- C₄HfSi₂Zr in P3m1, no. 156: PET-OMat-S (machine-learned potential) V/N 13.4 Å^3/atom
- B₄Co₃Fe₅ in Cm, no. 8, Zn_{Fe} (site 4 of 5), 1 in 15: PBEsol substitution energy 1.08 eV
- Hf4NbMoC6 in Amm2: PBEsol V/N 11.6 Å^3/atom
- O₆PbSc₂Zr in R3, no. 146, Hf_{Sc} (site 2 of 2), 1 in 8: r²SCAN (remark: doubtful: the moment doesn't fit the electron count, so bands are partly filled on this k-mesh) net spin magnetic moment per cell 0.555 μB, largest atomic spin magnetic moment 0.029 μB
- Hf₅MoRu₄ in P4/mmm, no. 123: HISS computed band gap 0.00 eV
- LaNiO3 in R-3c, Al substituting for Ni, 1 in 8: PBEsol+DMFT max. long-lived d moment (PM state) 1.277 μB, max. instantaneous d moment 1.582 μB
- HfS₂Sn in R3̄m, no. 166, (101̄0) face, 10.0 Å film: HSE06 (remark: doubtful) mean density of states in a window of roughly ±0.2 eV centred on EF 0.235 states/eV per atom
- AgAuMg₂ in Fm3̄m, no. 225: r²SCAN+D3(BJ) mean density of states in a window of roughly ±0.4 eV centred on EF 0.255 states/eV per atom